Crystal  Space group  Method  Result
TaNbPtAu  P4mm  r2SCAN meta-GGA  CIELAB lightness L* 78; redness (a*) -3; yellowness (b*) 3; chroma (C*ab) 4
HfTa3C2As2  #156  r2SCAN meta-GGA  cell volume per atom 14.5 A^3/atom